## adsorbate-free Pd (111) facet, F atom (bonded to 3 Pd of the surface) of the adsorbed product of the step WF6 → WF5* + F*, coverage = 0.95/nm2
r²SCAN on r²SCAN+rVV10 geometries results
remark: the product may have lower forms
ground-state q_Bader(F): -0.62 e
net Bader charge of the core-ionized fluorine atom, core-hole charge included: -0.04 e
change in adsorbate Bader electron population from the ground state to the core-hole state (overestimates electron transfer): 0.47

## the aqueous cleavage of the Si-O bond of Si(OH)2F-OSiH3 (a cluster model of SiO2) by HF, 6 further explicit waters, etchant at 1 mol/L, associative path
ωB97M-V/SMD//B3LYP-D4 results
remark: this method missed its lab check
electronic energy ΔE of the product complex referenced to the free reactants: -56.3 kJ mol⁻¹

## ferroelectric o-phase (Pca21) ZrO2 (111) layer between two grounded Ru (0001) contacts, 6 cation planes thick, hcp Ru strained to fit the film, abrupt single-domain model, polarization counted from cubic fluorite, with 1/2 O removed for each outermost cation at its top interface, polarized away from the top interface
PBEsol on r²SCAN+rVV10 geometries results
remark: not checked against measurements; includes any change in the interface's reconstruction
energy relative to the stoichiometric interface (O2 reference at 0 K, uncorrected): 3.63 eV per O removed

## amorphous mixed oxide of indium, gallium and zinc in the atomic proportions 1:1:2, O atom (bonded to 1 In and 3 Zn; 3.49 Å from the defect) at interstitial H (charge +1; as a hydroxyl; nearest metals Zn at 2.4 Å, Zn at 2.6 Å, Ga at 2.6 Å, In at 2.8 Å and Ga at 2.8 Å)
r²SCAN results
remark: not checked against measurements; a learned potential made the glass; without the cell's charged background, about 0.2 eV higher per unit of positive charge; with the core hole its sign may differ
initial-state O 1s core-level shift (CLS) from the mean O binding energy in the defect-free film: 0.56 eV
initial-state oxygen 1s core-electron binding energy minus that of the same atom without the defect: 0.45 eV